Simulation summary

Compound	Symmetry	Case	Theory	Remark	Result
Ga-As bond oxidation in an aqueous medium with H2O2 as the oxidizing agent (GaAs represented by a Ga(OH)2(H2O)-AsH2 cluster)	-	stepwise oxidative pathway, 1 M etchant, 3 added explicit waters	DLPNO-CCSD(T)/CBS//B3LYP-D4 plus ωB97M-V/SMD solvation	this method missed its lab check; the change with temperature is unreliable; B3LYP-D4 and ωB97M-V disagree, so the saddle may be misplaced; the metal has fewer neighbors than in many solids, so may react far more easily than its film; the metal may hold too few waters; ωB97M-V's barriers on metals are below measured ones	log10 of the pseudo-first-order Eyring rate constant per bond in s⁻¹ at 80 °C and 1 mol/L etchant -4.8
ordered Hf0.5Zr0.5O2	#7	Cr substitutional on Hf (Cr_Hf), μ_tot(q = 0) = 2 μB, μ_tot(q = -1) = 3 μB	DFT-r2SCAN	this method missed its lab check	trap level Et − Ev (0/-) 1.32 eV; trap depth Ec − Et (0/-) 3.15 eV
Br-terminated Ge(111) (one Br per surface Ge atom)	-	etch step (*Ge)3GeBr + HF(g) → (*Ge)2GeBrF + *GeH (HF breaking the Ge-Ge back bond), simulation cell of 1.25 nm²	r2SCAN+rVV10	its k-points omit Γ, so the gap may be too wide	vacuum-referenced highest occupied eigenvalue of the slab prior to the step -5.82 eV; energy of the lowest unoccupied state of the initial slab, referenced to vacuum -4.51 eV
HF2⁻-induced splitting of SiF3-OSiF3 (SiO2 model cluster) at its Si–O bond under aqueous conditions	-	3 additional explicit water molecules, 1 M etchant, associative mechanism	ωB97M-V/C-PCM//B3LYP-D4	this method missed its lab check; rough, as its top isn't a saddle	Gibbs free energy barrier at 25 °C (largest rise from the reactants or any preceding minimum) 30.2 kJ mol⁻¹; log10 of the pseudo-first-order Eyring rate constant per bond in s⁻¹ at 25 °C and 1 mol/L etchant 7.5
Si2N2O	Cmc21	O on N's site, net spin 1 μB at charge 0 and 0 μB at charge -1, in a metastable form at charge -1	r2SCAN + one-dimensional multiphonon theory with HSE06 coupling	one charge is never the lowest (negative U); such values missed their lab check badly, and real capture can be far faster	direct multiphonon-emission cross section for conduction-band electron capture at 300 K, q = 0 3.2e-14 cm²
intermediate minimum along the Ge-Si bond cleavage of GeH(SiH3)2-SiH3 (a model cluster of SiGe) by HF with H3O⁺ in aqueous solution	-	3 further explicit waters, etchant at 1 mol/L, its parts already together, dissociative path; at this point: with the bond broken and nothing in its place	B3LYP-D4/C-PCM	-	interatomic distance r(Ge-Si) for the bond to the departing group 3.057 Å
Si(100)-(2×1):F with one F per dimer atom	-	etch step (*Si)2(*SiF)SiF + F(g) → (*Si)2SiF2 + *SiF• (F• breaking the Si-Si dimer bond; biaxially strained by -2%), simulation cell of 1.14 nm²	HSE06-D3(BJ)//r2SCAN+rVV10	not checked against measurements	ΔE (separated reactants → product) -3.77 eV
HCHO* → HCO* + H* on Mo(110) precovered with 12.5 CO/nm²	-	in-plane cell area 1.12 nm²	r2SCAN+rVV10//rev-vdW-DF2	the same calculation in rev-vdW-DF2 missed its lab check on clean surfaces' barriers; the barrier may be too high, as the path starts above the reactants' lowest state; any barrier to entering the layer is left out	transition-state energy referenced to the vapor-phase reactant -0.93 eV
diamond (C)	-	pair made of O on a lattice site and Mg on a lattice site (O_C–Mg_C), charge -1, spin 1/2, about Cs symmetry, nucleus: Mg with 1 O at 1.75 Å and 10 C at 1.84 to 2.56 Å, part of the defect, 2.55 Å from the atom with the most spin	DFT-HSE06	the isotropic part lacks core polarization	²⁵Mg Fermi contact term a_iso 1.48 MHz; anisotropic ²⁵Mg hyperfine coupling constant b (A∥ = a + 2b) -0.38 MHz
CHNH2* dissociating to CNH2* + H* on Al/Cu-terminated η2-CuAl(001) (b < c < a)	-	-	optB88-vdW//rev-vdW-DF2	not checked against measurements	reaction energy with each species adsorbed separately 0.91 eV
Ge-Si bond oxidation in an aqueous medium with H2SO5 as the oxidizing agent (SiGe represented by a Ge(OH)3-SiH3 cluster)	-	3 extra waters included explicitly, relative to the preassociated etchant at 1 M, multistep oxidation path	ωB97M-V/C-PCM//B3LYP-D4	this method missed its lab check	Gibbs free energy of the reactant complex relative to the separated reactants at 25 °C 3.7 kJ mol⁻¹; Gibbs energy of the first transition state relative to the separated reactants (Si-O forms, Ge-Si breaks and 2 H transfers, 25 °C) 74.4 kJ/mol; Gibbs energy of the reaction intermediate referenced to the infinitely separated reactants (after bond scission, with no group in its place, 25 °C) -48.4 kJ mol⁻¹; Gibbs energy of the second transition state relative to the separated reactants (Ge-O forms, O-O breaks and 2 H transfers, 25 °C) 24.9 kJ/mol; relative Gibbs energy of the post-reaction complex (25 °C, separated reactants as zero) -437.1 kJ mol⁻¹
monoclinic HfO2	P21/c	La on Hf's site next to Zr on Hf's site, charge +2, spin 3/2, about C1 symmetry	DFT-HSE06	-	combined contribution of all hafnium atoms to the net spin magnetisation -0.08 electrons; combined contribution of all lanthanum atoms to the net spin magnetisation 0.04 electrons; combined contribution of all oxygen atoms to the net spin magnetisation 3.07 electrons; combined contribution of all zirconium atoms to the net spin magnetisation -0.03 electrons
beta-Si3N4	-	interstitial Ir (Ir_i), charge -2, spin 1/2, about C3h symmetry, nucleus: Ir with 3 Si at 2.45 Å and 3 N at 2.57 Å, part of the defect and with the most spin	DFT-HSE06	transition-metal guests' couplings missed their lab check; this charge is never the stable one; much of the isotropic part may be the PAW potential's error; the PAW potential made test molecules' isotropic parts too large; the orbital term is left out, and may be large; the isotropic part lacks core polarization; in a test radical the isotropic part was over 25% off the all-electron value	isotropic ¹⁹³Ir hyperfine coupling a 2083 MHz
Ta2N	#162	Fe diffusion by exchange with a vacancy, on the Ta sublattice, in a pair with one Ta vacancy	PBEsol on r2SCAN geometries	not checked against measurements	Eb(solute–vacancy), with Eb > 0 for attraction 0.36 eV
interstitial O in the near-interface region of the Al2O3/As-terminated In0.5Ga0.5As(001) system	-	8.6 Å into the In0.5Ga0.5As from interface 1, the upper As-terminated (001) face of In0.5Ga0.5As against Al2O3, bonded to 1 As + 1 Ga at charge 0, bonded to 2 Ga + 2 In at charge -2	DFT-HSE06	one site in one model; one charge is only metastable; its depth differs with its charge; this method missed its lab check; includes rebonding	total mass-weighted displacement, 0/-2 16.8 amu^½ Å
In-Zn-O in the amorphous phase (In:Zn at. ratio 1:5)	-	Zn atom (bonded to 4 O; 2.46 Å from the defect) at interstitial H (charge +1; as a hydroxyl; nearest metals Zn at 2.4 Å, Zn at 2.4 Å, Zn at 2.5 Å, In at 2.7 Å and Zn at 2.7 Å)	HSE06 on r2SCAN geometries	such values missed their lab check; a learned potential made the glass	⁶⁷Zn NMR quadrupolar coupling parameter C_Q -14.0 MHz
Ir(111), with a quarter layer of O in fcc hollows (2×2)	-	Cl atom (bonded to Ir of the surface) of reacted WOCl4 (split into Cl3OW (on Ir and O) and Cl (on Ir)), coverage 0.98 per nm²	RPBE ΔSCF on r2SCAN+rVV10 geometries	its lab check passed, but had no case like this; other products may be lower	EB(Cl 2p3/2) (EF = 0, calibrated to one experimental line) 196.98 eV
Co	#194	interstitial He (He_i), FM, p_He = 1 bar, compound formation neglected	r2SCAN on rescaled RPBE geometries	not checked against measurements; this functional tends to overestimate metals' moments	log₁₀ solubility of He (He/host atomic ratio) at 100 °C -68.6; log₁₀ solubility of He (He/host atomic ratio) at 400 °C -40.5; log₁₀ solubility of He (He/host atomic ratio) at 800 °C -27.4
amorphous Ga-Zn oxide (Ga:Zn = 1:1)	-	O atom (bonded to 2 Ga and 1 Zn at 1.86 to 2.02 Å), defect-free, quenched sample 8	LAK on r2SCAN geometries	such values missed their lab check; a learned potential made the glass	¹⁷O NMR quadrupolar coupling parameter C_Q 4.35 MHz
InP	-	In-on-P antisite defect (In_P), charge -1, spin 1/2, about Cs symmetry, nucleus: In with 3 P at 2.54 to 2.56 Å and 1 In at 2.79 Å, 2.79 Å from the atom with the most spin	DD-PBE0 on HSE06 geometries	-	site spin magnetisation (Voronoi-cell integration) 0.217 electrons
single Ru adatom on 1.5% biaxially tensile-strained Ni(111)	-	-	RPBE	-	minimum adatom–Ni distance at the TS of the lowest-barrier hop 2.30 Å; adatom height at the transition state of the easiest hop, relative to the clean surface's outermost atom 1.77 Å; q_Bader(TS), lowest-barrier hop 0.03 e; Hirshfeld spin moment (absolute value) of the diffusing adatom at the top of the lowest hopping barrier 2.40 Bohr magnetons
In-Ga-O in the amorphous phase (In:Ga at. ratio 2:1)	-	O atom (bonded to 1 In and 2 Ga; 2.92 Å from the defect) at interstitial H (charge -1; as H on metal; nearest metals In at 1.8 Å, Ga at 2.5 Å, Ga at 2.8 Å, Ga at 2.9 Å and Ga at 3.0 Å)	DFT-r2SCAN	not checked against measurements; a learned potential made the glass; usually not the lowest form at this charge; includes a lasting rearrangement of the glass; without the cell's charged background, about 0.2 eV higher per unit of positive charge; with the core hole its sign may differ	O 1s XPS binding energy shift (initial-state approximation) referenced to the mean of all O sites in the defect-free film 0.11 eV; initial-state oxygen 1s core-electron binding energy minus that of the same atom without the defect -0.15 eV
XeF2 adsorbed on bare β-Ga2O3(010)	-	coverage 0.73 per nm², intact	r2SCAN+rVV10	the surface is metastable, as it has a lower form; at best metastable, as a reacted form is lower in r2SCAN+rVV10	shortest adsorbate–surface F–Ga distance 1.96 Å; maximum adsorption-induced Xe–F bond length change 0.139 Å
SiCl3I* dissociation to SiCl2I* and Cl* on C54-phase TiSi2(131) with mixed Si/Ti termination (indexed with a < b < c)	-	-	optB88-vdW//rev-vdW-DF2	the same calculation in rev-vdW-DF2 missed its lab check; it probably has a faster way to split; further bonds break past the saddle	transition-state energy referenced to the vapor-phase reactant -2.21 eV